Calculations on a Co atom occupying a Ti lattice site (CoTi) in rutile (titanium dioxide) (net spin 3 μB at charge +2 and 2 μB at charge +1) with DD-r²SCAN (remark: the same atoms are lower as another defect; one charge is never the lowest (negative U); depends on the cell's size; the host also self-traps holes; such values missed their lab check) yield a vertical photoionization energy for hole emission from charge state +2 of 1.73 eV.
Calculations on the In–H complex (In_Hf–H_i) in monoclinic hafnium oxide (net spin 1 μB at charge -1 and 0 μB at charge -2, in a metastable form at charge -2) with r²SCAN (remark: one charge is never the lowest (negative U); the pair isn't bound at some charges; one charge would lose its carrier to a band; such energies were too low in their lab check) yield a vertical photoionisation energy for electron release from charge state -2 of 0.27 eV.
With r²SCAN, we obtain for a vacancy of C in 3C-SiC in F-43m (net spin 0 μB at charge +2 and 1 μB at charge +1) (remark: such energies were too low in their lab check) a vertical photoionisation energy for electron release from charge state +1 of 0.97 eV and a vertical transition energy for radiative hole capture, initial charge state +1 of 0.75 eV.
With DD-r²SCAN, we obtain for the S–vacancy complex (SO–VGa) in monoclinic gallium oxide (on the Ga site with 4 O neighbours at a mean 1.84 Å and the O site with 3 Ga neighbours at a mean 1.91 Å, net spin 0 μB at charge -1 and 1 μB at charge -2, in a metastable form at charge -1) (remark: the same atoms are lower as another defect; a lower electronic state was found; one charge is never the lowest (negative U); such values missed their lab check) a vertical photoionisation energy for electron release from charge state -2 of 4.74 eV.